r2SCAN's bands fitted to HSE06's (with spin-orbit coupling) run on Cu₃RbSe₂ [P3̄m1, no. 164] finished: HSE06 band gap of the underlying bands, including spin–orbit coupling = 2.60 eV
r2SCAN+U run on Mg₆MnO₈ [Fm3̄m, no. 225] finished: magnetic moment = 0.00 Bohr magnetons per atom
DFT (r2SCAN) run on ZnIn2SnO6 [R3] finished: magnetic moment = 0.00 Bohr magnetons per atom
DFT (r2SCAN) run on LiO₅Sc₄ [I4/m, no. 87] finished: volume = 10.5 Å^3/atom